Simulation summary

Crystal  Symmetry  Case  Theory  Density of states within about 0.4 eV of the Fermi energy [states/eV per atom]
Ti-Ir-Rh compound Ti₂IrRh₉  P4/mmm, No. 123  neutral Ti_Ir, calculated in a cell of 48 atoms  r2SCAN meta-GGA  0.803